DFT results

Ca10AlTi8NbSi10O50 (space group P-1) by r²SCAN → volume 11.5 Å³ per atom
TiNi5Al4 (space group P4/mmm) by r²SCAN → volume 12.1 Å³ per atom
PdPt2Cu9 (space group P4/mmm) by r²SCAN → volume 12.5 Å³ per atom
RbPbAsO4 (space group P2_1/m) by r²SCAN → volume 19.5 Å³ per atom
K3La3ZrSe8 (space group R-3m) by r²SCAN+rVV10 → volume 32.5 Å³ per atom
Sr2Ir3Al9 (space group Cmcm) by r²SCAN → volume 17.7 Å³ per atom
Nb3N (space group Pnma) by r²SCAN → volume 15.1 Å³ per atom
K3Ho2YSe6 (space group C2/m) by r²SCAN+rVV10 → volume 28.2 Å³ per atom
KMnS2 (space group C2/c) by r²SCAN → volume 26.9 Å³ per atom
Cu4AuAl (space group C2/m) by r²SCAN → volume 12.9 Å³ per atom
HgTeI (space group C2/m) by r²SCAN+rVV10 → volume 36.8 Å³ per atom
ZnInBi (space group F-43m) by r²SCAN+rVV10 → volume 26.2 Å³ per atom